crystal	system	method	remark	adsorption energy (negative if bound) [eV]
Si2H6 adsorbed on hydroxylated monoclinic HfO2(-111), with 2.3 terminal OH and 2.3 bridging OH per nm²	coverage 0.76 per nm², intact	RPBE-D3//r²SCAN+rVV10	not checked against measurements	-0.31
SiH2(NMe2)2 adsorbed on bare Si(100), with buckled dimers (p(2×2))	0.85 intact molecules per nm²	r²SCAN+rVV10	this method missed its lab check; partly dissociated, with a bond stretched by over 18%	-2.67